Computed values

When the (010) surface of HfO2 [Pmn21] is calculated with DFT (r2SCAN), the ionization energy is 8.13 eV. We ran r2SCAN+rVV10 on WMoTe2S2 (100) [Pmc21, #26] and found that its ionization energy is 4.79 eV. We ran DFT (r2SCAN) on a (100)-oriented surface of sodium copper oxide (NaCuO2) [Pnnm, #58] and found that its ionization energy is 6.22 eV. We ran r2SCAN+rVV10 on the (210) surface of LiSrBi [Pnma] and found that its ionization energy is 3.95 eV. When a (10-2)-oriented surface of indium gallium nitride (In4GaN5) [P21, #4] is calculated with r2SCAN+rVV10, the ionization energy is 5.33 eV. When a (100)-oriented surface of thallium indium gallium telluride (Tl2In3Ga3Te14) [I-4, #82] is calculated with DFT (r2SCAN), the ionization energy is 5.54 eV. When the (100) surface of InSi4P [C2] is calculated with DFT (r2SCAN), the ionization energy is 4.70 eV. We ran r2SCAN+rVV10 on Cd4Sb3As (001) [P21, #4] and found that its ionization energy is 4.67 eV. When the (100) surface of Li2MoO4 [Fd-3m] is calculated with DFT (PBEsol), the ionization energy is 7.44 eV. When a (0001)-oriented surface of cesium iron aluminum hydride (CsFeAlH6) [P312, #149] (nonmagnetic calculation) is calculated with r2SCAN+rVV10, the ionization energy is 0.92 eV. When LaOSe (001) [I41/acd, #142] is calculated with DFT (r2SCAN), the ionization energy is 4.95 eV. When Ba2Ca2Zn3As3F5 (107) [P4/nmm, #129] is calculated with DFT (r2SCAN), the ionization energy is 3.10 eV. When ZnIn2Ga2As4Te (11-20) [R3m, #160] is calculated with r2SCAN+rVV10, the ionization energy is 5.14 eV. When a (010)-oriented surface of SiO(SO3) [P21/c, #14] is calculated with r2SCAN+rVV10, the ionization energy is 7.24 eV. We ran DFT (r2SCAN) on a (110)-oriented surface of calcium gallium oxide (CaGa2O4) [Pna21, #33] and found that its ionization energy is 6.08 eV. When CsLiMg3Bi2Se (100) [Aem2, #39] is calculated with r2SCAN+rVV10, the ionization energy is 2.42 eV.